{"compound": "rhombohedral Ga3B2NP4", "space_group": "R3m", "system": "(11-20) slab, 3.4 Å film", "method": "r2SCAN+SOC", "ionization energy [eV]": 5.9}
{"compound": "Al3YO6", "system": "(100)-oriented slab, about 10 Å thick (on the ordered crystal's own axes)", "method": "DFT (LDA)", "ionization energy [eV]": 5.6}
{"compound": "orthorhombic La2STe2", "space_group": "Cmc2_1", "system": "(1 1 0) slab, 8.7 Å film", "method": "N12-SX", "ionization energy [eV]": 5.2}
{"compound": "CaHgSn", "space_group": "P63mc", "system": "(11-20) surface, 9.6 Å film", "method": "DFT-HSE06", "ionization energy [eV]": 3.6}
{"compound": "orthorhombic In2ScN3", "space_group": "Immm", "system": "(0 1 0) slab, 4.6 Å film", "method": "HSEsol", "ionization energy [eV]": 4.6}
{"compound": "cubic BiHgBaRb", "space_group": "F-43m", "system": "(1 1 0) slab, 8.9 Å film", "method": "DFT-HSE06", "ionization energy [eV]": 3.1}
{"compound": "tetragonal Sr2SbBr", "space_group": "I4_1/amd", "system": "(1 0 1) slab, 17.5 Å film", "method": "r2SCAN+D4+SOC", "ionization energy [eV]": 3.0}
{"compound": "Mo2S2SeTe", "system": "sheet", "method": "DFT-PBEsol", "remark": "doubtful", "ionization energy [eV]": 5.1}
{"compound": "rhombohedral SnS2", "space_group": "R-3m", "system": "two-dimensional (2D) nanosheet, 1 layer", "method": "HSE06+D3", "ionization energy [eV]": 7.4, "expt.": "SnS2 (P-3m1): ionisation energy = 6.44 eV (single crystal, 300 K, slight surface contamination, possible band bending, XPS)"}
{"compound": "tetragonal AuCs2Br7", "space_group": "I4/mmm", "system": "(1 0 0) slab, 15.9 Å film", "method": "DFT-r2SCAN", "ionization energy [eV]": 6.6}
{"compound": "trigonal K2SiH6", "space_group": "P-3m1", "system": "(11-20) slab, 10.6 Å film", "method": "DFT-PBEsol", "ionization energy [eV]": 3.7}
{"compound": "orthorhombic PtK2Sb2", "space_group": "Cmcm", "system": "(1 0 0) slab, 6.9 Å film", "method": "HISS", "ionization energy [eV]": 3.3}
{"compound": "tetragonal NaRbO", "space_group": "P4/nmm", "system": "(1 0 0) slab, 4.0 Å film", "method": "WC", "ionization energy [eV]": 2.0}
{"compound": "monoclinic Al5P3As2", "space_group": "Cm", "system": "(0 1 0) slab, 5.9 Å film", "method": "WC", "ionization energy [eV]": 5.4}
{"compound": "ZnSiO3", "space_group": "R3m", "system": "(11-20) surface, 9.4 Å film", "method": "optPBE-vdW", "ionization energy [eV]": 7.1}
{"compound": "ZrI2", "system": "sheet", "method": "DFT (LDA)", "ionization energy [eV]": 4.1}
{"compound": "orthorhombic YSI", "space_group": "Pmmn", "system": "two-dimensional (2D) nanosheet, 2 layers", "method": "HSE06+D3", "ionization energy [eV]": 7.3}
{"compound": "SrSeO4", "space_group": "P21/c", "system": "(001) surface, 3.5 Å film", "method": "DFT-r2SCAN", "ionization energy [eV]": 7.5}
{"compound": "trigonal MnCa2I6", "space_group": "P-31m", "system": "two-dimensional (2D) nanosheet, 2 layers", "method": "DFT-HSE06", "ionization energy [eV]": 7.0}
{"compound": "tetragonal K4H3F", "space_group": "I4/mmm", "system": "(1 0 0) slab, 13.7 Å film", "method": "DFT-r2SCAN", "ionization energy [eV]": 4.0}
{"compound": "orthorhombic Ti2PbO5", "space_group": "Pmmn", "system": "(1 0 0) slab, 3.7 Å film", "method": "WC", "ionization energy [eV]": 6.1}
{"compound": "ReOF2", "system": "Bi incorporated on the Re sublattice (Bi_Re) in a sheet, 1 in 8", "method": "DFT-r2SCAN", "remark": "doubtful", "ionization energy [eV]": 7.0}
{"compound": "cubic KRbCl2", "space_group": "Fm-3m", "system": "(1 1 0) slab, 10.8 Å film", "method": "DFT-HSE06", "ionization energy [eV]": 6.4}
{"compound": "monoclinic MgGe2I6", "space_group": "C2/m", "system": "two-dimensional (2D) nanosheet, 2 layers", "method": "rVV10", "ionization energy [eV]": 6.0}